transition-state theory on rev-vdW-DF2//r2SCAN+rVV10 run on methylated amorphous SiO2 (a model of SiOCH), with 2.8 Si-CH3 and 1.4 OH per nm², reaction OH* + benzotriazole → C6H4N3* + H2O, 1.45 nm² cell, gas at 10 Pa (remark: this method missed its lab check on sticking probabilities; one patch of a glass that a learned potential made; the slab may have a lower form) finished: activation energy for reaction out of the adsorbed state from the Arrhenius equation at 250 °C = 1.35 eV, log10 of the forward rate constant from the adsorbed state (s⁻¹) at 250 °C = -1.4, log10(k_rev/s⁻¹) at 250 °C = 6.9, log10 of the reaction probability at 250 °C = -11.4